Formula; Symmetry; Case; Functional; Result; lab value
KBaHg2; Fm-3m; -; isotropic Eliashberg theory in PBEsol; isotropic Eliashberg Tc 2.0 K; -
KHf2As3O12; R-3c; gap: G0W0; the Bethe-Salpeter equation (on r²SCAN's bands); "BSE binding energy of the lowest singlet exciton 1.134 eV; splitting between the lowest singlet and the lowest bright exciton 233 meV; E(first non-dark singlet) − E(S1) 233 meV; first bright exciton's total oscillator strength 0.21 per nm³; first bright exciton's oscillator strength in its most strongly absorbed polarisation 0.3 per nm³; singlet–triplet energy gap ΔEST 327.0 meV"; -
Na2LiF3; C2/m; -; GGA-PBEsol; "electronic contribution to the dielectric constant 1.95; lowest zone-centre optical mode frequency 138 1/cm; ω_max(Γ) with LO–TO splitting 497 1/cm; Li vibrational wavenumber (in phase with its own images) 297 1/cm"; -
InSm3C; Pm-3m; -; PBEsol, fully quasi-harmonic; average linear CTE at room temperature from full quasi-harmonic PBEsol calculations 8.7 ×10⁻⁶ K⁻¹; -
TiZr2N3; P-3m1; -; r²SCAN; volume per atom 11.2 Å³/atom; -
TiO(OH)2; Imm2; -; r²SCAN+rVV10; volume per atom 8.7 Å³/atom; -
RbBaSb; P63/mmc; temperature: 300; Boltzmann equation in r²SCAN+rVV10; mean phonon thermal conductivity κph at room temperature calculated using r2SCAN with van der Waals corrections 1.21 W m⁻¹ K⁻¹; -
ice VIII (water); -; -; HSE; calculated energy band gap 7.28 eV; H2O (ice, P63/mmc): optical gap = 7.4 eV (ultraviolet absorption edge)
Mg2AsBr; I-42d; -; HSE06+D3; volume per atom 27.1 Å³/atom; -
SnPbI4; Pmm2; -; rev-vdW-DF2; enthalpy of formation -0.54 eV/atom; -
MgLi2Br4; I-42m; -; r²SCAN, of the electrons alone, at long wavelengths; "birefringence Δn 0.005; optical index n 1.656"; -
YIr3B2; P6/mmm; -; r²SCAN; net spin moment 0.00 μB per atom; -